Ge(110), with one H on each top Ge atom, after adsorbing 1.5 O per nm², 1.36 nm² cell by r2SCAN+rVV10 (remark: from a provisional projection) -> mean O-Ge ICOHP (added O bonded to 1 Ge and 1 H) -6.92 eV, mean O-Ge bond order ICOBI (added O bonded to 1 Ge and 1 H) 0.80, mean O-H ICOHP (added O bonded to 1 Ge and 1 H) -9.30 eV, mean O-H bond order ICOBI (added O bonded to 1 Ge and 1 H) 0.79